First-principles data

Within RPBE//r2SCAN+rVV10, the reaction O-H* + CrO2Cl2 → O-CrO2Cl* + HCl (first ligand exchange) on α-cristobalite SiO2(101) terminated by 4.9 non-geminal single silanol groups per nm² (1.63 nm² supercell) (remark: r2SCAN+rVV10 missed its lab check on barriers) is found to have a transition-state energy relative to the adsorbed state of 0.88 eV, a TS energy vs. separated reactants of 1.05 eV, a reverse barrier from the adsorbed products of 0.57 eV and an energetic span of the reaction path, desorption included (largest rise from any state to a later one) of 1.05 eV.